First-principles data

With PBEsol, we obtain for AgNbO3 in P4/mbm (ε_biax = +2% in the (001) plane, all other strains zero) a mean distance to the nearest neighbour of 2.106 Å, a shortest distance from O to its first shell of neighbours of 1.975 Å and a longest distance from O to its first shell of neighbours of 2.017 Å.